DFT results

amorphous In-Zn oxide (In:Zn = 2:1), In atom (bonded to 5 O; 3.34 Å from the defect) at interstitial H (charge -1; as H on metal; nearest metals Zn at 1.6 Å, Zn at 1.7 Å, In at 2.9 Å, In at 3.3 Å and Zn at 3.6 Å)
functional: r²SCAN
remark: not checked against measurements; a learned potential made the glass; usually not the lowest form at this charge; includes a lasting rearrangement of the glass; without the cell's charged background, about 0.2 eV higher per unit of positive charge; with the core hole its sign may differ
initial-state ΔBE(In 1s) vs. the In mean in the defect-free film: 0.41 eV
ΔE_B(In 1s, initial state) with respect to the same site in the defect-free cell: 0.10 eV